r²SCANh, of the electrons alone, at long wavelengths run on tetragonal In4Sn2RuSi2O9 in No. 139 finished: birefringence = 0.085, refractive index = 2.364
r2SCAN meta-GGA run on cubic Sr3Sc2Si3O12 in No. 230 finished: bulk modulus = 140 GPa
HSE06 hybrid DFT run on monoclinic SrFe2O4 in No. 4, temperature: 300 (remark: without scattering by spins) finished: lattice thermal conductivity in HSE06 at 300 K in the best direction = 1.87 W/(m K), mean lattice thermal conductivity with one isotope of each element at 300 K by the Boltzmann equation in HSE06 = 1.64 W/(m K), lattice thermal conductivity along a at 300 K by the Boltzmann equation in HSE06 = 1.72 W/(m K), lattice thermal conductivity along b at 300 K by the Boltzmann equation in HSE06 = 1.42 W/(m K), lattice thermal conductivity along c at 300 K by the Boltzmann equation in HSE06 = 1.75 W/(m K)
r2SCAN meta-GGA run on rhombohedral TlScSe2 in No. 166 finished: volume = 26.1 Å³ per atom
Boltzmann equation in r²SCAN+U, with Pt's mass set to 55.9 run on orthorhombic NaFePtO4 in No. 26, temperature: 300, mass of: Pt, mass: 55.9 (remark: without scattering by spins) finished: mean lattice thermal conductivity at 300 K by the Boltzmann equation in r2SCAN+U, with one element's mass changed = 10.84 W/(m K), lattice thermal conductivity in its best direction at 300 K by the Boltzmann equation in r2SCAN+U, with one element's mass changed = 19.57 W/(m K), lattice thermal conductivity in its worst direction at 300 K by the Boltzmann equation in r2SCAN+U, with one element's mass changed = 5.93 W/(m K), ratio of the best direction's lattice thermal conductivity to the worst's at 300 K by the Boltzmann equation in r2SCAN+U, with one element's mass changed = 3.30, mean lattice thermal conductivity with one isotope of each element at 300 K by the Boltzmann equation in r2SCAN+U, with one element's mass changed = 10.88 W/(m K), lattice thermal conductivity along a at 300 K by the Boltzmann equation in r2SCAN+U, with one element's mass changed = 19.57 W/(m K)
r2SCAN meta-GGA run on chalcopyrite LiInS2 finished: shear modulus = 18 GPa, Young's modulus = 47 GPa
r²SCAN+rVV10 run on Lu2PtTe2 in R-3m finished: density = 9.11 g/cm³, energy above competing phases = 354 meV/atom, cohesive energy = 5.17 eV/atom, states at Fermi level = 0.13 per eV per atom
HSEsol run on orthorhombic CdZnP4 in No. 33 finished: calculated band gap = 1.92 eV
r²SCAN+rVV10 run on Ni2Rh2Ir in C2/m finished: ratio of the second-greatest to the greatest of the three principal plasma energies = 0.94, share of sunlight that a flat surface absorbs = 22 %, transmittance of daylight through a film 10 nm thick = 10 %, plasmonic quality −ε1/ε2 at 633 nm = 0.83, reflectance at 633 nm = 79 %, contrast of the reflectance between polarisations at 633 nm = 2 points
r2SCAN meta-GGA run on rhombohedral Sc2B2C in No. 166 finished: density = 3.64 g/cm³, energy above competing phases = 112 meV/atom, cohesive energy = 6.29 eV/atom, states at Fermi level = 0.21 per eV per atom
r²SCAN, an upper bound run on ecandrewsite (ZnTiO3) finished: depth of the polar well = 0.0 meV per atom, barrier to reversing the polarisation = 0.0 meV per atom
r2SCAN meta-GGA run on monoclinic Bi3S4Cl in No. 11 finished: volume = 27.1 Å³ per atom